Computed values

crystal & system & functional & remark & electronic energy change of the reaction, ΔE [eV] & thermodynamic driving force as ΔG of reaction at 200 °C, each gas at 1 bar [eV] & thermodynamic driving force as ΔG of reaction at 300 °C, each gas at 1 bar [eV] & thermodynamic driving force as ΔG of reaction at 400 °C, each gas at 1 bar [eV] \\
\hline
overall reaction RuF5(g) + (5/3) NH3(g) = Ru(s) + (5/6) N2(g) + 5 HF(g) & - & rev-vdW-DF2 & this method missed its lab check, putting depositions too far uphill & -2.99 & -5.08 & -5.48 & -5.88 \\
reaction Ru(acac)3(g) + 1/2 Si2H6(g) → RuSi(s) + 3 CH3CHO(g) + 3 C2H4(g) + 3 CO(g) & acac: acetylacetonate & RPBE//rev-vdW-DF2 & this method missed its lab check, putting depositions too far uphill & 2.30 & -4.02 & -5.23 & -6.43 \\
the reaction MoO2I2(g) + 2/9 (CH3)3CNH2(g) → Mo(s) + 8/9 CO2(g) + 1/9 N2(g) + 2/9 H2O(g) + 2 HI(g) & - & rev-vdW-DF2 & this method missed its lab check, putting depositions too far uphill & 1.95 & 0.49 & 0.24 & -0.01 \\
reaction 2 NiCp2(g) + 2 SiHCl3(g) + 2 H2(g) → Ni2Si(s) + SiCl4(g) + 4 CpH(g) + 2 HCl(g) & - & RPBE//rev-vdW-DF2 & this method missed its lab check, putting depositions too far uphill & -1.93 & -2.45 & -2.60 & -2.75 \\
the reaction IrCl(CO)3(g) + 1/4 Si2H6(g) → Ir(s) + 1/2 SiCl2(g) + 3 CO(g) + 3/4 H2(g) & - & rev-vdW-DF2 & this method missed its lab check, putting depositions too far uphill & 1.80 & -0.30 & -0.70 & -1.09 \\
the reaction Rh(Me-amd)(CO)2(g) + 3 O2(g) → Rh(s) + 4 CO2(g) + 2 HCN(g) + 7/2 H2(g) & Me-amd: N,N'-dimethylacetamidinate & RPBE//rev-vdW-DF2 & this method missed its lab check, putting depositions too far uphill & -9.50 & -13.44 & -14.10 & -14.77 \\
reaction Ti(N(CH3)2)4(g) + 4 SiHCl3(g) → TiSi2(s) + 2 SiCl4(g) + 4 CH3NCH2(g) + 2 H2(g) + 4 HCl(g) & - & optB88-vdW//rev-vdW-DF2 & this method missed its lab check, putting depositions too far uphill & 8.51 & 3.39 & 2.47 & 1.56 \\
reaction 3 MoF6(g) + 7 SiH3CH3(g) → Mo3Si(s) + 6 SiF3CH3(g) + 10 H2(g) + CH4(g) & - & optB88-vdW//rev-vdW-DF2 & this method missed its lab check, putting depositions too far uphill & -21.40 & -25.09 & -25.81 & -26.54 \\
reaction MoCl5(g) + 13/2 Si2Cl6(g) → MoSi2(s) + 11 SiCl4(g) & - & r2SCAN+rVV10//rev-vdW-DF2 & this method missed its lab check, putting depositions too far uphill & -5.65 & -7.36 & -7.66 & -7.95 \\
reaction NbF5(g) + 13/4 SiH2Cl2(g) → NbSi2(s) + 5/4 SiF4(g) + 13/2 HCl(g), per NbF5 consumed & - & optB88-vdW//rev-vdW-DF2 & this method missed its lab check, putting depositions too far uphill & 2.12 & 0.27 & -0.10 & -0.47 \\
the reaction WCl6(g) + 5 SiH2I2(g) → WSi2(s) + 3 SiCl2(g) + 10 HI(g) & - & RPBE//rev-vdW-DF2 & this method missed its lab check, putting depositions too far uphill & 5.71 & 0.61 & -0.33 & -1.26 \\
reaction 3/2 Mo(s) + MoCl5(g) → 5/2 MoCl2(s) & - & RPBE//rev-vdW-DF2 & this method missed its lab check, putting depositions too far uphill & -1.74 & -0.52 & -0.28 & -0.04 \\